Simulation summary

TiPtSi (Pnma), substitutional Mn on the Pt site (Mn_Pt), 1 in 8
functional: DFT (LDA)
remark: doubtful: the moment doesn't fit the electron count, so bands are partly filled on this k-mesh
computed energy gap between occupied and unoccupied states: 0.000 eV